DFT results

α-cristobalite SiO2(101) with 4.9 Q³ silanols/nm², surface O atom (bonded to H and Si, and to Hf of the adsorbate; level with the adsorbate-free surface's top heavy atom) beside the adsorbed product of the step O-Hf(NEt2)3* → O-Hf(NEt2)(NEtCHMe)* + HNEt2 (earlier: Hf(NEt2)4 binds at O-H and loses NEt2 as HNEt2), coverage = 0.61/nm2 by r2SCAN on r2SCAN+rVV10 geometries (remark: the product may have lower forms) → Bader charge of O (ground state) -1.47 e, Bader charge of O (with the core hole, counting its charge) -0.91 e